DFT results

polar o-phase (Pca21) Hf0.5Zr0.5O2 (001) film with 6 layers of metal ions and vacuum on both sides, polar axis c, Hf and Zr in alternate planes, 1×2 cell, with 1 × (F⁻ added on the positive face and O replaced by F on the negative face) per 53 Å² cell by r2SCAN on r2SCAN+rVV10 geometries (remark: not checked against measurements) -> E_vac at the face with positive polarisation charge referenced to E_vac at the face with negative polarisation charge 0.39 eV